Simulation summary

When zirconium iron silicide (ZrFe5Si3) (space group P4/mmm) is calculated with r2SCAN, the largest atomic moment is 2.57 μB, the magnetisation is 0.00 T, the size of the spin polarisation at Fermi level is 0.00 % and the lead of parallel spins over the best other order is -6 meV per magnetic atom.